## BaP₁₀Si₇ in #1, silicon-on-phosphorus antisite, on the 1a site, fractional coordinates 0.92, 0.64, 0.17
hybrid DFT (HSE06) results
charge-state transition level (-/+) referenced to the VBM: 0.94 eV
charge-state transition level (-/+) under the CBM: 0.44 eV

## WMoS4 in P-6m2, W vacancy
r2SCAN+rVV10 with HSE06 band edges results
acceptor ionization energy (-/0): 0.43 eV
charge-state transition level (-/0) under the CBM: 0.94 eV
charge-state transition level (2-/-) referenced to the VBM: 1.02 eV
charge-state transition level (2-/-) under the CBM: 0.35 eV

## orthorhombic AlF₆Li₃, fluorine-site vacancy, on the 4a site, fractional coordinates 0.03, 0.1, 0.64
r2SCAN with HSE06 band edges results
charge-state transition level (0/+) referenced to the VBM: 7.52 eV
donor ionization energy (0/+): 3.18 eV
acceptor ionization energy (-/0): 8.44 eV
charge-state transition level (-/0) under the CBM: 2.26 eV

## kesterite AgCuSe₄SnZn, lithium replacing zinc
hybrid DFT (HSE06) results
acceptor ionization energy (-/0): 0.03 eV
charge-state transition level (-/0) under the CBM: 0.76 eV

## Zn2Sn2As3N in C2, C on N's site
hybrid DFT (HSE06) results
acceptor ionization energy (-/0): 0.01 eV
charge-state transition level (-/0) under the CBM: 0.27 eV

## SrGa2Si2O8 in P21/c, Al on Si's site, site 4e at 0.06 0.08 0.74
hybrid DFT (HSE06) results
remark: further charges may be stable
acceptor ionization energy (-/0): 1.23 eV
charge-state transition level (-/0) under the CBM: 4.73 eV

## wurtzite AlN, scandium replacing aluminum next to scandium replacing aluminum
PBE0 results
acceptor ionization energy (-/0): 5.61 eV

## CoSbS in Pbca, N on S's site
r2SCAN with HSE06 band edges results
acceptor ionization energy (-/0): 0.45 eV
charge-state transition level (-/0) under the CBM: 0.54 eV

## GaInO₄Zn in #10, gallium-site vacancy next to aluminum replacing zinc, alloy with ordered site occupancy
hybrid DFT (HSE06) results
remark: the host may rearrange around Al_Zn–v_Ga(+1); Al_Zn–v_Ga(-2) can rearrange into a lower defect; Al_Zn–v_Ga can rearrange into a lower defect
charge-state transition level (2-/+) referenced to the VBM: 1.42 eV
charge-state transition level (2-/+) under the CBM: 1.57 eV

## YAG (Al₅O₁₂Y₃) in #230, tantalum replacing yttrium
DD-RSH-CAM results
charge-state transition level (+/2+) referenced to the VBM: 4.41 eV
charge-state transition level (+/2+) under the CBM: 3.74 eV
charge-state transition level (0/+) referenced to the VBM: 5.96 eV
donor ionization energy (0/+): 2.19 eV
acceptor ionization energy (-/0): 7.49 eV
charge-state transition level (-/0) under the CBM: 0.65 eV

## LaSbSrTe in #160, lithium replacing strontium
DD-RSH-CAM results
acceptor ionization energy (-/0): 0.03 eV
charge-state transition level (-/0) under the CBM: 0.90 eV

## CdHgMg₂Se₄ in #121, selenium-site vacancy
DD-RSH-CAM results
remark: further charges may be stable
charge-state transition level (0/2+) referenced to the VBM: 1.59 eV
charge-state transition level (0/2+) under the CBM: 0.99 eV

## Sr2CuGaO3S in P4/nmm, Mg on Cu's site
hybrid DFT (HSE06) results
charge-state transition level (0/+) referenced to the VBM: 2.04 eV
donor ionization energy (0/+): 0.02 eV

## O₄ScV in #63, hydrogen interstitial defect
DD-RSH-CAM results
charge-state transition level (0/+) referenced to the VBM: 3.24 eV
donor ionization energy (0/+): 3.02 eV

## CaSc2TiO6 in R3, interstitial H
r2SCAN with HSE06 band edges results
charge-state transition level (0/+) referenced to the VBM: 4.10 eV
donor ionization energy (0/+): 1.11 eV
acceptor ionization energy (-/0): 4.24 eV
charge-state transition level (-/0) under the CBM: 0.97 eV

## m-O₂Zr, tungsten replacing zirconium
hybrid DFT (HSE06) results
charge-state transition level (+/2+) referenced to the VBM: 2.92 eV
charge-state transition level (+/2+) under the CBM: 2.29 eV
charge-state transition level (0/+) referenced to the VBM: 3.50 eV
donor ionization energy (0/+): 1.71 eV
acceptor ionization energy (-/0): 4.79 eV
charge-state transition level (-/0) under the CBM: 0.42 eV